α-cristobalite SiO2(101) with 4.9 single silanols per nm², surface O atom (bonded to Si, and to Ta of the adsorbate; 0.3 Å below the adsorbate-free surface's top heavy atom) beside the adsorbed product of the step O-TaCl4* + SiH4 → O-TaHCl3* + SiH3Cl (earlier: TaCl5 binds at O-H and loses Cl as HCl), coverage 0.61 per nm²; r2SCAN+rVV10 (remark: the product may have lower forms); bond length O-Si: 1.64 Å; bond length O-Ta (to the adsorbate): 1.89 Å